DFT results

We ran DFT (r2SCAN) on trigonal Li5Cu2Si2 (space group P-3m1, trigonal) (spin-orbit: if heavy) and found that its r2SCAN resistivity of a square wire of width 8 nm at 300 K, including any spin-orbit correction is 18.4 uOhm cm.
We ran phonons at Γ and the response to a field (r2SCAN+rVV10) on tetragonal digallium pentatelluride (space group I4/m, tetragonal) (temperature: 600, bands: hse06, carriers: holes, doping: 19) and found that its static dielectric constant used in AMSET is 22.0 and its effective polar-optical-phonon (POP) energy is 19 meV.
When orthorhombic CrAlB (space group Cmcm, orthorhombic) is calculated with DFT (r2SCAN), the calculated density is 4.91 g/cm^3, the energy relative to competing phases is 1 meV per atom, the atomisation energy per atom is 4.75 eV per atom and the DOS(E_F) is 0.27 per eV per atom.
We ran hybrid DFT (HSE06) on tetragonal ZnGe5As2 (space group P-4m2, tetragonal) and found that its computed min. direct gap is 0.07 eV, its calculated density is 5.24 g/cm^3 and its energy relative to competing phases is 21 meV per atom.